DFT results

hexagonal BiPd (space group P6₃/mmc, hexagonal)
functional: DFT-PBE
density of states within about 0.2 eV of the Fermi level: 0.486 states/eV per atom
mean Fermi velocity: 8.364 10⁵ m/s

monoclinic Sc₃In₂GaN₆ (space group C2/m, monoclinic)
functional: SevenNet-l3i5 (machine-learned potential)
volume: 12 Å³/atom